DFT results

interstitial H near the interface of SiO2 on relaxed Si0.25Ge0.75(001), Si₀.₂₅Ge₀.₇₅, 0.4 Å from interface 1, bonding to Si: 2 at charge +1, 1 at charge -1 by HISS (remark: one site in one model; a metastable level in HSE06; its rebonding leaves an atom further out short of a bond; the same calculation in HSE06 missed its lab check) -> 0/-1 CTL relative to the Si₀.₂₅Ge₀.₇₅ VBM 0.52 eV